crystal  symmetry  case  method  remark  result
neutral Ti atom interacting with a neutral Sr atom in vacuum  -  lowest state identified, negative values mean the strontium end is negative  scalar-relativistic r2SCAN  -  dipole moment (2 Å apart) 2.74 D; dipole moment (2.2 Å apart) 2.11 D; dipole moment (2.4 Å apart) 1.01 D; dipole moment (2.6 Å apart) 0.24 D
gaseous Zr(OiPr)4⁺  -  doublet, cation of: tetraisopropoxozirconium  ωB97X-D3(BJ)  -  zero-point energy 10.695 eV
bare Cu(100)  -  ordered monolayer of the thiol C4H10S (R-SH → RS* + ½ H2, R = butyl), 5.26 molecules per nm², 2 per cell  rev-vdW-DF2  without the metal adatoms that real thiolates bind  number of gauche bonds in the tails 0 per cell; mean number of bonds to the surface 4 per molecule; mean bond length from the molecule's S to the surface's Cu 2.38 Å
gas-phase reaction Si5H12 + NH3 → Si(SiH3)3(NH2) + SiH4  -  -  transition-state theory on ωB97M-V//PBE0-D3(BJ)  not checked against measurements; the barrier from the reactants' complex may be much higher  log10 of the rate per molecule in s⁻¹ under 100 Pa of the co-reactant (200 °C) -14.8; log10 of the rate per molecule in s⁻¹ under 100 Pa of the co-reactant (300 °C) -11.5; log10 of the rate per molecule in s⁻¹ under 100 Pa of the co-reactant (400 °C) -9.1
4H-silicon carbide  -  nickel interstitial (Ni_i), 4H polytype, charge +2, spin 1, about C3v symmetry, nucleus: Si with 4 C at 1.85 to 1.94 Å and 1 Ni at 2.56 Å, 2.56 Å from the atom with the most spin, mean of 3 alike  DD-PBE0 on HSE06 geometries  the isotropic part lacks core polarization  isotropic ²⁹Si hyperfine coupling a -3.69 MHz; axial ²⁹Si hyperfine coupling b (A∥ = a + 2b) -0.92 MHz
amorphous Al2O3 with 7.2 OH per nm²  -  surface O atom (bonded to 3 Al; 3.0 Å below the adsorbate-free surface's top heavy atom) beside reacted SiMe3Cl (split into C3H9Si (on O) and Cl (with no bond to the surface)), coverage 0.90 per nm²  HSE06 ΔSCF on r2SCAN+rVV10 geometries  its lab check passed, but had no case like this; one small patch, and a learned potential made the glass; the surface is metastable, as it has a lower form; other products may be lower  core-level O 1s binding energy (from the vacuum level of the adsorbate-free surface, calibrated to one measured line) 535.65 eV; core-level O 1s binding-energy shift (relative to the substrate's own line) -0.35 eV
the gas-phase dissociative electron attachment e⁻ + SiMe2(SiH3) → SiMe2 + SiH3⁻  -  -  r2SCAN-D4//ωB97X-D3(BJ)  not checked against measurements  thermochemical threshold energy at 0 K 1.19 eV
aqueous-phase scission of the Si-C linkage by HF in the Si(OH)F2-CH3 cluster representing a low-κ SiCOH dielectric  -  3 extra explicit H2O, [etchant] = 1 M, associative alternative to the lowest pathway found  ωB97M-V/C-PCM//B3LYP-D4  this method missed its lab check  Gibbs energy barrier at 25 °C (largest rise from the reactants or any minimum reached first) 152.7 kJ/mol
a-InGaZnO4 (cooling rate 3 K/ps)  -  O atom (bonded to 2 In and 1 Ga; 4.00 Å from the defect) at interstitial H (charge -1; as a hydroxyl; nearest metals Ga at 2.4 Å, Ga at 2.4 Å, Zn at 2.5 Å, In at 3.1 Å and In at 3.2 Å)  DFT (r2SCAN)  not checked against measurements; a learned potential made the glass; metals trap two of the electrons, and in HSE06 such forms are almost never as stable as charge +1; includes a lasting rearrangement of the glass; without the cell's charged background, about 0.2 eV higher per unit of positive charge; with the core hole its sign may differ  initial-state O 1s binding-energy shift (relative to its element's mean in the defect-free film) -0.41 eV; initial-state O 1s binding-energy shift (relative to the same atom without the defect) -0.03 eV
gas-phase ion-pair formation e⁻ + n-C6H14 → CH3CH2CHCH2CH2CH3⁺ + H⁻ + e⁻  -  parent molecule: hexane  B2GP-PLYP-D3(BJ)//ωB97X-D3(BJ)  not checked against measurements  thermochemical threshold energy at 0 K 10.52 eV
clean Ge(001)-2×1  -  reaction SiH2Cl2(g) → SiH2Cl* + Cl* (dissociative adsorption; the two halves go to facing atoms of two dimer rows) at whichever two nearby dimer atoms give the lowest path (bare Ge and bare Ge), 2.56 nm² cell  r2SCAN+rVV10  this method missed its lab check on barriers; no saddle was found; the barrier from the intact adsorbed state is unknown  activation barrier (from the start of the path) 0.00 eV
dried amorphous SiO2 with 1.4 × 10¹⁴ free OH/cm² and strained, exposed surface Si  -  reaction O-H* + Ru(tmm)(CO)3 → O-Ru(CO)3(tmm·H)* (Ru(tmm)(CO)3 = tricarbonyl(trimethylenemethane)ruthenium) at a full inhibitor layer of aniline (bound by aniline → C6H6N* + H*; 1.4 per nm²), less one molecule per cell,, 1.45 nm² surface unit cell  r2SCAN+rVV10  not checked against measurements; one patch of a glass that a learned potential made; the slab has a lower form  transition-state energy (relative to the separated reactants) 0.40 eV; activation barrier (from the adsorbed state) 1.07 eV; shift of the transition-state energy by the inhibitor (inhibited less uninhibited surface, each at its best site) 0.19 eV; reaction energy (from the separated reactants to the adsorbed products) -0.93 eV
Cu2Al3  P-3m1  Cu-Al divacancy  DFT (PBEsol)  the same calculation in r2SCAN missed its lab check on diffusion in compounds; its lowest form is 2 × Cu vacancy plus Cu on Al's site  effective formation energy (stoichiometric crystal at 300 °C) 0.37 eV
amorphous multicomponent oxide with In, Ga and Zn cations in a mole ratio of 4:2:3  -  H atom (of a hydroxyl; nearest O at 0.996 and 1.60 Å; its O has Zn at 2.12 Å (which has 5 O), In at 2.24 Å (6 O), In at 2.31 Å (6 O)) at interstitial H (charge -1; as a hydroxyl; nearest metals In at 2.3 Å, In at 2.5 Å, Zn at 2.5 Å, In at 2.6 Å and In at 2.8 Å)  HSE06 on r2SCAN geometries  such values missed their lab check, which had only other elements; a learned potential made the glass; metals trap two of the electrons, and in HSE06 such forms are almost never as stable as charge +1  quadrupole coupling C_Q of ²H 0.194 MHz; field-gradient asymmetry η 0.08
gas-phase reaction MoOCl4 + cyclo[OSiH2OSiH2OSiH2OSiH2] → MoO(OSiH2OSiH2OSiH2OSiH2Cl)Cl3  -  second reactant: a molecular model of a siloxane ring of four Si; surface modeled: silica  transition-state theory with Eckart tunneling on PBE0-D3(BJ)//ωB97X-D3(BJ)  not checked against measurements  log10 of the rate constant in cm³ molecule⁻¹ s⁻¹ (100 °C, high-pressure limit) -24.9; log10 of the rate constant in cm³ molecule⁻¹ s⁻¹ (200 °C, high-pressure limit) -23.0; log10 of the rate constant in cm³ molecule⁻¹ s⁻¹ (300 °C, high-pressure limit) -21.7; log10 of the rate constant in cm³ molecule⁻¹ s⁻¹ (400 °C, high-pressure limit) -20.8
a free-standing (011) film of 8 cation layers cut from polar orthorhombic (Pca21) ZrO2  -  polar axis c, 1×2 cell, with 1 × (OH⁻ added on the positive face and H⁺ added on the negative face) per 76 Å² cell  r2SCAN+rVV10  the same calculation in HSE06 missed its lab check; sensitive to the arrangement of H; the k-mesh can miss a band edge  ionisation energy (from the bulk band edge, polarization's positive face) 6.64 eV; ionisation energy (from the bulk band edge, polarization's negative face) 6.73 eV
aqueous C3H10N2  -  singlet; ligand, in any protonation state: 1,3-diaminopropane  B3LYP-D4/C-PCM with no outer waters  -  N-H bond length of the most positive H 1.022 Å; zero-point energy 362.8 kJ/mol
Cu_Si in NiSi2(111) (Si termination, depth 4.6 Å)  -  -  BEEF-vdW on rescaled rev-vdW-DF2 geometries  the same calculation in rev-vdW-DF2 missed its lab check on pure metals  substitution energy (Cu taken from solid Cu, Si returned to solid Si) -0.22 eV
a single Co adatom on monolayer 1T-HfS2  -  -  rev-vdW-DF2  the same calculation in r2SCAN+rVV10 missed its lab check on metal adatoms  adsorption energy from the free atom (negative if bound) -3.987 eV
reaction of adsorbed AlI with adsorbed H to form adsorbed Al and adsorbed HI on Al-terminated Al3Ta(110)  -  -  rev-vdW-DF2  this method missed its lab check; the surface itself rearranges; probably too high; only an estimate, as no saddle converged  activation barrier from the separately adsorbed reactants 1.07 eV
F on O's site in amorphous In-Zn oxide (In:Zn = 1:5)  -  at an O site originally bonded to Zn at 1.94 Å, Zn at 1.94 Å, Zn at 1.96 Å, Zn at 1.96 Å, Fermi level at the conduction band minimum, against ½F2 and ½O2  DFT (r2SCAN)  a learned potential made the glass; not checked against measurements; one site in one model; includes a lasting rearrangement of the glass  formation energy (charge +1) -1.06 eV
clean (100) facet of the cubic polymorph of TaN (distorted structure)  -  C atom (bonded to H, O and 2 C) of intact adsorbed iPrOH, surface coverage 0.65 nm⁻²  RPBE ΔSCF on r2SCAN+rVV10 geometries  not checked against measurements; the thin slab distorts; the surface is metastable, as it has a lower form; the slab is probably too thin, so it may be 0.4 eV off; the hole is probably overscreened in this small cell  core-level C 1s binding-energy shift (relative to C bonded to H, O and 2 C in gaseous iPrOH, after adding the adsorbate-free surface's work function) -1.29 eV
amorphous multicomponent oxide with In, Ga and Zn cations in a mole ratio of 10:1:1  -  O atom (bonded to 4 In; 3.20 Å from the defect) at an O vacancy holding one H (charge +1; as H on metal; the missing O was bonded to 4 In; nearest metals In at 2.2 Å, In at 2.2 Å, In at 2.3 Å, In at 2.3 Å and In at 3.4 Å)  LAK on r2SCAN geometries  such values missed their lab check; a learned potential made the glass  quadrupole coupling C_Q of ¹⁷O 1.74 MHz
W  Im-3m  free-standing 1.35 nm thick (110) film, 6 atomic layers, 300 K, current along [1-1-1]  DFT (r2SCAN)  not checked against measurements  ballistic conductance per width (Fermi level shifted by -0.2 eV) 18.7 G₀/nm; ballistic conductance per width (Fermi level shifted by -0.1 eV) 18.4 G₀/nm; ballistic conductance per width (Fermi level shifted by +0.1 eV) 19.5 G₀/nm; ballistic conductance per width (Fermi level shifted by +0.2 eV) 21.3 G₀/nm